Au2CuIn4 in R-3m, #166 / PET-OMat-S (machine-learned potential) / c44: 21.23 GPa / Poisson's ratio (Hill): 0.399 / aggregate compressional wave velocity VP: 2.951 km s⁻¹ / isotropic aggregate VS: 1.208 km s⁻¹ / θD from elastic constants: 143.4 K
CaMg2AsBi in P3m1 / PET-MAD-S 1.6 (machine-learned potential) / c44: 32.12 GPa / Poisson's ratio (Hill): 0.232 / aggregate compressional wave velocity VP: 4.139 km s⁻¹ / isotropic aggregate VS: 2.444 km s⁻¹ / θD from elastic constants: 270.1 K
Fe4TaTi in F-43m, #216 / DFT (PBEsol) / c44: 112.0 GPa / maximum local spin moment: 1.288 Bohr magnetons / Poisson's ratio (Hill): 0.214 / aggregate compressional wave velocity VP: 5.114 km s⁻¹ / isotropic aggregate VS: 3.084 km s⁻¹ / θD from elastic constants: 440.0 K
B6Nb2Sc in P6/mmm, #191 / PET-OMAD-S (machine-learned potential) / c44: 228.1 GPa / Poisson's ratio (Hill): 0.168 / aggregate compressional wave velocity VP: 9.207 km s⁻¹ / isotropic aggregate VS: 5.818 km s⁻¹ / θD from elastic constants: 909.2 K
Ni6TaZn in P-6m2, #187 / PET-OMat-S (machine-learned potential) / c44: 61.57 GPa / Poisson's ratio (Hill): 0.330 / aggregate compressional wave velocity VP: 5.300 km s⁻¹ / isotropic aggregate VS: 2.667 km s⁻¹ / θD from elastic constants: 390.6 K
BeCdHP in P3m1, #156 / PET-OMAD-S (machine-learned potential) / c44: 15.27 GPa / Poisson's ratio (Hill): 0.327 / aggregate compressional wave velocity VP: 4.296 km s⁻¹ / isotropic aggregate VS: 2.177 km s⁻¹ / θD from elastic constants: 308.9 K
Hg5Se2Te3 in I-4m2, #119 / PET-OMAD-S (machine-learned potential) / c44: 18.42 GPa / Poisson's ratio (Hill): 0.372 / aggregate compressional wave velocity VP: 2.759 km s⁻¹ / isotropic aggregate VS: 1.246 km s⁻¹ / θD from elastic constants: 131.4 K
Ca2SbBr in P4/mmm / MACE-MPA-0 (machine-learned potential) / c44: 19.35 GPa / Poisson's ratio (Hill): 0.243 / aggregate compressional wave velocity VP: 4.181 km s⁻¹ / isotropic aggregate VS: 2.438 km s⁻¹ / θD from elastic constants: 255.9 K
Br2Li4NNa in R-3m, #166 / MACE-MPA-0 (machine-learned potential) / c44: 24.28 GPa / Poisson's ratio (Hill): 0.222 / aggregate compressional wave velocity VP: 4.960 km s⁻¹ / isotropic aggregate VS: 2.964 km s⁻¹ / θD from elastic constants: 382.3 K
PtRh2Sc in P4/mmm, #123 / PET-OMat-S (machine-learned potential) / c44: 120.8 GPa / Poisson's ratio (Hill): 0.283 / aggregate compressional wave velocity VP: 5.057 km s⁻¹ / isotropic aggregate VS: 2.781 km s⁻¹ / θD from elastic constants: 370.9 K
AlGa2N3 in P-3m1, #164 / PET-MAD-S 1.6 (machine-learned potential) / c44: 137.7 GPa / Poisson's ratio (Hill): 0.234 / aggregate compressional wave velocity VP: 8.605 km s⁻¹ / isotropic aggregate VS: 5.074 km s⁻¹ / θD from elastic constants: 805.5 K
Na3S4Sb in P-43m, #215 / HSE06 hybrid DFT / c44: 8.80 GPa / Poisson's ratio (Hill): 0.357 / aggregate compressional wave velocity VP: 3.858 km s⁻¹ / isotropic aggregate VS: 1.818 km s⁻¹ / θD from elastic constants: 198.6 K